- LaBiO2Te (I4mm), (100) surface, 4.0 Å film: HSE03 (remark: doubtful: it includes the strain energy of another functional's geometry) surface energy γ 0.5 J/m²
- monoclinic Au3Ga2Pd3Sr2 (C2/m, no. 12): MACE-MPA-0 (machine-learned potential) elastic-constant Debye temperature T_D 187.0 K
- orthorhombic ordered RuCl2.5I0.5 (Amm2, no. 38): HSE06+D3(BJ) N(E) within ~0.4 eV of E_F 0.419 states/eV per atom
- orthorhombic GeSi3TiZr (C222_1, no. 20): vdW-DF3-opt2 N(E) within ~0.4 eV of E_F 0.391 states/eV per atom
- rhombohedral MoTa7 (R-3m, no. 166), (11-20) face, 4.6 Å thick: r2SCAN theoretical energy gap 0.0 eV
- orthorhombic HfO3Zn (Pnma, no. 62): MACE-MPA-0 (machine-learned potential) ΔE_f -2.8 eV atom⁻¹
- tetragonal CuSb2Sn (I-42d, no. 122), (110) face, 6.5 Å thick: r2SCAN WF 4.9 eV
- orthorhombic Al3Cu2HfNiSc2 (Amm2, no. 38): PBEsol lowest Γ-point phonon frequency excluding acoustic modes (imaginary reported as negative) 122.7 cm-1
- orthorhombic Ag12AuSn3 (Amm2, no. 38): r2SCAN lattice constant a 4.814 Å, cell parameter along the b axis 11.96 Å, unit-cell parameter c 10.24 Å
- tetragonal HfIn2 (P4/mmm, no. 123), Hg_In, sublattice concentration 1/16: r2SCAN N(E) within ~0.4 eV of E_F 0.657 states/eV per atom
- D022 Pd3V (I4/mmm, no. 139), Ag_Pd (site 1 of 2), sublattice concentration 1/24: PBEsol+DMFT largest long-lived d-shell local moment in the paramagnetic state 1.081 μ_B, largest instantaneous d-electron local moment 2.204 μ_B
- Hf2CoGe2 (P4/mbm), (100) surface, 12.4 Å film: r2SCAN N(E) within ~0.2 eV of E_F 0.376 states/eV per atom